Compound & Symmetry & Method & Result \\
\hline
Y2Sc4InN7 & I4mm & GGA-PBEsol & cell parameter a 3.271 angstrom; lattice parameter c 32.38 angstrom; theoretical density 5.470 g/cm3; average nearest-neighbor distance 2.220 angstrom; shortest Sc–neighbor distance in the first coordination shell 2.138 angstrom; maximum first-shell bond length around scandium 2.447 angstrom \\
WSi$_{3}$O$_{8}$ & #5 & GGA-PBEsol & cell parameter a 7.877 angstrom; length of lattice vector b 6.241 angstrom; lattice parameter c 7.960 angstrom; theoretical density 3.363 g/cm3; average nearest-neighbor distance 1.652 angstrom; conventional-cell β 91.53 degrees \\